Computed values

HfO2 (Pca21), F on O's site next to interstitial H, charge 0, at a 3-fold site of O, C1 symmetry, local vibrational mode: the highest of 3 by r2SCAN => harmonic frequency shift on replacing the defect's hydrogen with deuterium -455.8 cm⁻¹, harmonic H/D frequency ratio with the defect's H replaced by D 1.401
wurtzite gallium nitride, In_Ga–H_i complex, charge +1, Cs symmetry, local vibrational mode: the 5th highest of 6, mostly of atoms other than the defect's H, in a phonon gap by r2SCAN (remark: its lab check passed, but had no case like this) => change in harmonic vibrational frequency upon ¹⁵N labeling of one ¹⁴N located 1.03 Å from the H of the defect -12.1 cm⁻¹
β-silicon nitride (P6_3/m), Al_Si–C_Si complex, charge 0, C1 symmetry, local vibrational mode: the 2nd highest of 3 by r2SCAN => ¹²C→¹³C isotope shift of the harmonic frequency for the defect's C atom -27.0 cm⁻¹, change in harmonic vibrational frequency upon ¹⁵N labeling of one ¹⁴N located 1.39 Å from the C of the defect -6.1 cm⁻¹
ZB gallium arsenide, As_Ga–O_As complex, charge -1, Cs symmetry, local vibrational mode: the 2nd highest of 2 by r2SCAN (remark: may depend on the cell's size and k-points) => harmonic ¹⁶O → ¹⁸O isotope shift for the defect O atom -12.1 cm⁻¹
alpha-quartz silica (P3_221), P_Si–Va_Si complex, charge -3, C1 symmetry, local vibrational mode: the 2nd highest of 2 found about its light atoms, mainly a stretch of O-P, in a phonon gap by r2SCAN (remark: its lab check passed, but had no case like this; further local modes may be missing) => change in harmonic vibrational frequency on ¹⁸O labelling of one ¹⁶O lying 1.59 Å from the P of the defect -34.3 cm⁻¹
HfZrO4 (Pc), Ta on Hf's site next to interstitial H, polar orthorhombic phase, Hf and Zr in alternate (001) planes, charge -2, C1 symmetry, local vibrational mode: the highest of 3 by r2SCAN => harmonic frequency shift on replacing the defect's hydrogen with deuterium -533.2 cm⁻¹, harmonic H/D frequency ratio with the defect's H replaced by D 1.406
sapphire (alumina), Ca_Al–H_i complex, charge 0, C1 symmetry, local vibrational mode: the highest of 2, mainly a stretch of O-H by r2SCAN => harmonic frequency shift on replacing the defect's hydrogen with deuterium -932.2 cm⁻¹, harmonic H/D frequency ratio with the defect's H replaced by D 1.376, change in harmonic vibrational frequency on ¹⁸O labelling of one ¹⁶O lying 0.98 Å from the H of the defect -10.4 cm⁻¹
diamond cubic silicon, Ge_Si–N_Si complex, charge 0, C3v symmetry, local vibrational mode: the only one, 2-fold degenerate by r2SCAN => isotopic shift in harmonic frequency on replacing the defect's ¹⁴N with ¹⁵N -17.2 cm⁻¹
4H-silicon carbide, C_Si, 4H polytype, charge 0, C3v symmetry, local vibrational mode: the 2nd highest of 3, 2-fold degenerate, in a phonon gap by r2SCAN (remark: its lab check passed, but had no case like this) => ¹²C→¹³C isotope shift of the harmonic frequency for the defect's C atom -3.8 cm⁻¹
InGaZnO4 (P2/m), Al on Ga's site next to a vacancy of Zn, Ga and Zn ordered in rows, charge -2, C1 symmetry, local vibrational mode: the only one found about its light atoms, mainly a stretch of O-Al by r2SCAN (remark: its lab check passed, but had no case like this) => change in harmonic vibrational frequency on ¹⁸O labelling of one ¹⁶O lying 1.77 Å from the Al of the defect -32.3 cm⁻¹
zincite (zinc oxide), Sn_Zn–H_i complex, charge +1, Cs symmetry, local vibrational mode: the highest of 4, mainly a stretch of O-H by r2SCAN => harmonic frequency shift on replacing the defect's hydrogen with deuterium -971.0 cm⁻¹, harmonic H/D frequency ratio with the defect's H replaced by D 1.377, change in harmonic vibrational frequency on ¹⁸O labelling of one ¹⁶O lying 0.97 Å from the H of the defect -10.7 cm⁻¹
diamond-cubic germanium (Fd-3m), H_i–O_i complex, at the measured lattice, charge +1, C2 symmetry, local vibrational mode: the 3rd highest of 5 by r2SCAN => harmonic frequency shift on replacing the defect's hydrogen with deuterium -29.4 cm⁻¹, harmonic H/D frequency ratio with the defect's H replaced by D 1.048, harmonic ¹⁶O → ¹⁸O isotope shift for the defect O atom -32.2 cm⁻¹
cubic gallium phosphide, H_i, charge -1, C3v symmetry, local vibrational mode: the 2nd highest of 2, a bend or wag of H across its bond to Ga, 2-fold degenerate by r2SCAN => harmonic frequency shift on replacing the defect's hydrogen with deuterium -229.4 cm⁻¹, harmonic H/D frequency ratio with the defect's H replaced by D 1.390
beta-Ga2O3 (C2/m), interstitial C, charge +2, C1 symmetry, local vibrational mode: the 3rd highest of 3 by r2SCAN (remark: its lab check passed, but had no case like this; may lie within the host's longitudinal optical band) => ¹²C→¹³C isotope shift of the harmonic frequency for the defect's C atom -5.3 cm⁻¹
cubic indium oxide, N_O–Si_In complex, charge 0, C1 symmetry, local vibrational mode: the 6th highest of 7 found about its light atoms, in a phonon gap by r2SCAN (remark: its lab check passed, but had no case like this; the structure may be metastable in r2SCAN) => isotopic shift in harmonic frequency on replacing the defect's ¹⁴N with ¹⁵N -0.4 cm⁻¹, Δω_harm (²⁸Si→³⁰Si at defect Si) -1.2 cm⁻¹, change in harmonic vibrational frequency on ¹⁸O labelling of one ¹⁶O lying 1.72 Å from the Si of the defect -3.8 cm⁻¹
zinc-blende SiGe (F-43m), H_i–H_i complex, an ordered alloy, charge 0, C2v symmetry, local vibrational mode: the 3rd highest of 4, mainly a rattling of the whole H2 molecule by r2SCAN => harmonic isotopic wavenumber shift for H → D substitution at both H sites of the defect -194.9 cm⁻¹, ν(H)/ν(D) (harmonic, H → D at both defect H atoms) 1.391